First-principles data

Ta13Nb3 (space group Amm2), neutral Ta vacancy (site 3 of 7), 32-atom cell, Ta-rich by MS0 (remark: doubtful: it includes the strain energy of another functional's geometry) -> ΔEf 3.14 eV
OScTi (space group P4/nmm, #129), neutral Sc vacancy, 24-atom supercell by PBEsol -> DOS near EF (about ±0.4 eV) 0.682 states/eV per atom
Ca4Cu (space group Pm-3m, #221), neutral O interstitial, 40-atom supercell by PBEsol (remark: doubtful) -> DOS near EF (about ±0.4 eV) 0.932 states/eV per atom
Al2N6Ti5V3 (space group P3m1, #156) by PBEsol -> DOS near EF (about ±0.4 eV) 0.515 states/eV per atom
Al2Ni, (100) thin film, parent-cubic {111} orientation, with a thickness of about 13 Å by PBEsol -> computed electronic band gap 0.00 eV
C15 Ni2Sc by vdW-DF-cx -> DOS near EF (about ±0.4 eV) 0.788 states/eV per atom
Ag2CuSe4Sn(100) slab (space group I-4, #82), 8.8-Å-thick slab by HSEsol -> DOS near EF (about ±0.2 eV) 0.310 states/eV per atom
As6Ga5In2P (space group R3m, #160), neutral In vacancy (site 2 of 2), relative to the pure elements, supercell of 42 atoms by LDA (remark: doubtful: it includes the strain energy of another functional's geometry) -> ΔEf 2.64 eV